According to r2SCAN, hexagonal BaSnGe4 (space group P6/mmm, #191) has a theoretical density of 6.20 g/cm³, an energy above the convex hull of competing phases of 202 meV atom⁻¹, an atomisation energy per atom of 3.60 eV/atom and an electronic DOS g(EF) of 0.31 per eV per atom.

At the r2SCAN level, eta-TiNi3 (space group P63/mmc, #194) shows a net magnetization of 0.0 μB per atom.

At the the Bethe-Salpeter equation (on r2SCAN's bands) level, vacancy-ordered double perovskite rubidium hexabromotitanate(IV) shows a S1 exciton binding energy (BSE) of 1.384 eV, an E(first bright exciton) − E(S1) of 429 meV, a total oscillator strength of the first bright excitonic transition of 0.86 per nm³ and a singlet–triplet exchange splitting of the lowest exciton of 143.9 meV.

At the r2SCAN+D4 level, tetragonal scheelite BiVO4 (space group I41/a) shows a theoretical density of 7.12 g/cm³ and an energy above the convex hull of competing phases of -72 meV atom⁻¹. As measured, BiVO4 (pucherite, Pbcn) has a density of 6.63 g/cm³ (calculated from unit cell, X-ray).

According to r2SCAN, orthorhombic yttrium barium copper oxide (Ba2YCu3O7) (space group Pmmm, #47) has a spin polarization P of the electric current (P < 0 for minority spin) of 0.0 %, a minimum plasma energy ħω_p over all directions of 0.48 eV, a largest principal plasma frequency of 3.39 eV, a ρ × λ of 37.3 10⁻¹⁶ Ω m², a ρλ along the best axis of 17.5 10⁻¹⁶ Ω m² and a highest ρλ among the transport axes of 652.6 10⁻¹⁶ Ω m².

According to the Wannier-Mott model (on r2SCAN's masses and permittivity), monoclinic ZnGa2AsP2H3Se (space group P21, #4) has an exciton radius in the hydrogenic Wannier-Mott model of 28.3 Å and an Eb (Wannier-Mott) of 0.039 eV.

According to PBE, orthorhombic Li2Pb (space group Cmcm, #63) has an enthalpy of formation of -0.3 eV/atom.

According to r2SCAN+U, rhombohedral Tl3CoF6 (space group R-3m, #166) has a site magnetic moment (max.) of 3.13 μ_B and a Js of 0.00 T.